Compound & Symmetry & System & Method & Remark & Result \\
\hline
Ti2W2C3 & C2/m, monoclinic & (010) surface, 7.6 Å thick layer & r2SCAN+SOC & - & work function 3.65 eV \\
HCuTlSO5 & P2_1/m, monoclinic & neutral point defect V_O (site 1 of 4), 36-atom simulation cell & GW (G₀W₀@r2SCAN) & doubtful: the run may have ended in a false, metastable or unconverged electronic or spin state & computed widest gap near the Fermi level 2.483 eV; computed gap between filled and empty levels 2.483 eV \\